Computed values

Within PBEsol, BaSrAg$_{2}$BiSb (space group Imm2, no. 44) is found to have a formation enthalpy of -0.7 eV/atom.
Within PBEsol, a 2D sheet of NbMoTe$_{4}$ is found to have a formation enthalpy of -0.3 eV/atom.
Au$_{8}$In (space group I4/mmm, no. 139) was studied in HSE06 (remark: doubtful: it includes the strain energy of another functional's geometry), where its formation enthalpy equals -0.1 eV/atom.
Within BEEF-vdW, BaSrCa$_{2}$Zn$_{4}$Sn$_{4}$ (space group C2/m, no. 12) (remark: doubtful: it includes the strain energy of another functional's geometry) is found to have a formation enthalpy of -0.5 eV/atom.
Within r2SCAN, MgPtNiIn (space group F-43m) is found to have a formation enthalpy of -0.5 eV/atom.
Within r2SCAN, CoCuSb (space group F$\bar{4}$3m, no. 216) is found to have a formation enthalpy of 0.4 eV/atom.
Within vdW-DF2, C$_{26}$H$_{16}$Se$_{2}$ (space group P2$_{1}$/c, no. 14) (remark: doubtful: it includes the strain energy of another functional's geometry) is found to have a formation enthalpy of 0.0 eV/atom.
WPd$_{2}$Pt (space group I4/mmm, no. 139) was studied in SCAN (remark: doubtful: it includes the strain energy of another functional's geometry), where its formation enthalpy equals -0.1 eV/atom.
PtCoGa (space group C2/m) was studied in PBEsol, where its formation enthalpy equals -0.3 eV/atom.
Within PBEsol, BaSb$_{2}$O$_{6}$ (space group C2/c, no. 15) (remark: doubtful: it relaxed to a cell whose proportions differ from the given one's by over 8%) is found to have a formation enthalpy of -2.0 eV/atom.
Na$_{2}$Li$_{2}$SrP$_{2}$ (space group R$\bar{3}$m, no. 166) was studied in r2SCAN, where its formation enthalpy equals -0.8 eV/atom.
Within r2SCAN, SrMgYTaO$_{6}$ (space group F$\bar{4}$3m, no. 216) is found to have a formation enthalpy of -3.3 eV/atom.